rutile-type TiO2 (epitaxial (001) film with 25% of the strain needed to match RuO2, P42/mnm symmetry) was studied in r2SCAN+rVV10 (remark: not checked against measurements), where its O weight at the valence band maximum (VBM) equals 0.98 and its normalised weight w_Ti at the conduction band edge equals 0.97.